First-principles data

When K2CdBr4 (P21) is calculated with HSE06 hybrid DFT, the theoretical E_g (direct) is 4.49 eV, the theoretical fundamental gap including spin–orbit effects is 4.38 eV and the theoretical min. direct gap (incl. SOC) is 4.38 eV.